When I5 Na4 Tl1(010) in Immm (13.2 Å film) is calculated with r²SCAN, the electron affinity is 1.9 eV. When Mg1 Se5 Zn4(100) in I4̄ (4.5 Å film) is calculated with BEEF-vdW, the electron affinity is 4.0 eV. We ran HISS on the (010) surface of Cs2K2OsO4 in C2/m (6.4 Å film) and found that its electron affinity is 0.9 eV. When a thin (100)-oriented layer of Al1 Ba1 Ga1 Te4 (about 8 Å thick (on the ordered crystal's own axes)) is calculated with GGA-PBEsol, the electron affinity is 3.8 eV. When a Cl substitutional on I (Cl_I) (site 1 of 2) in a sheet of I2 Zr1 (1 in 24) is calculated with WC (remark: doubtful), the electron affinity is 3.5 eV. When S1 Se3 Zn4(010) in Cm (7.9 Å film) is calculated with BEEF-vdW, the electron affinity is 4.0 eV. When Cu2 In2 Mg1 S5(010) in Cm (7.9 Å film) is calculated with GGA-PBEsol, the electron affinity is 4.3 eV. When the (100) surface of Cs2SnBrI3 in Immm (11.5 Å film) is calculated with r²SCAN, the electron affinity is 3.2 eV. We ran r²SCAN on Al3 As5 B1 Ga1(100) in Imm2 (7.7 Å film) and found that its electron affinity is 4.5 eV. We ran r²SCAN on Ge3 Si1 Sn2(100) in I4̄m2 (8.4 Å film, hydrogen-capped) and found that its electron affinity is 3.6 eV. When Br6 Se1 Tl2(101) in I4/m (11.8 Å film) is calculated with LDA, the electron affinity is 5.0 eV. We ran rVV10 on a sheet of CaOCl in C2/m (2 layers) and found that its electron affinity is 4.9 eV. We ran HSE on a thin (001)-oriented layer of As1 Ca1 Li1 (about 8 Å thick) and found that its electron affinity is 1.7 eV. When Cd4 S1 Te4 Zn1(100) in Imm2 (8.9 Å film) is calculated with r²SCAN (remark: doubtful: the cells may differ in a second way, such as a distortion that only some of them made, so their differences needn't come from the stated change), the electron affinity is 3.7 eV. We ran r²SCAN on Br1 Cl2 Rb1 Sr1(100) in P4/mbm (3.8 Å film) and found that its electron affinity is 1.8 eV. When Se substituting for Te in a sheet of WTe2 (12.5% Se) is calculated with TPSS (remark: doubtful), the electron affinity is 3.7 eV. We ran HSE on a neutral Se-on-Sn antisite in a sheet of Sn2TeSe6 (27-atom cell) (remark: doubtful) and found that its electron affinity is 4.8 eV. We ran HISS on Cu1 F6 Ni1 Sr1(100) in C2 (5.4 Å film) and found that its electron affinity is 3.5 eV. When Cd2 Se1 Te1(100) in Pmn2₁ (8.9 Å film) is calculated with GGA-PBEsol, the electron affinity is 4.1 eV. We ran HISS on a free-standing 2D crystal of Cu1 Ni1 S4 in C2/c (1 layer) (remark: doubtful: the k-points may have missed a band edge, or a crossing of bands) and found that its electron affinity is 5.5 eV. We ran mTASK on Al4 As1 Ga1 P4(010) in Imm2 (9.7 Å film) and found that its electron affinity is 3.8 eV. We ran r²SCAN on F6 Ir1 K1(112̄0) in R3̄m (15.2 Å film) and found that its electron affinity is 7.2 eV. When Ca1 Ge1 O6 Se1(112̄0) in P312 (9.8 Å film) is calculated with r²SCAN, the electron affinity is 4.8 eV. We ran GGA-PBEsol on S3 Sc2(010) in Fddd (10.3 Å film) and found that its electron affinity is 4.6 eV.